Computed values

Hf2MoS6, 2D form by DFT-PBEsol -> vacuum work function 5.70 eV
titanium(IV) sulfide, 2D form by DFT (LDA) -> vacuum work function 5.94 eV